[r2SCAN] Sc3Co2Ni7 in C2/m (remark: doubtful: the cell isn't fully relaxed): density of states within about 0.4 eV of the Fermi energy = 0.814 states/eV per atom, degree of spin polarisation around EF = -41.27 %, highest spin magnetic moment among all atomic sites = 1.743 Bohr magnetons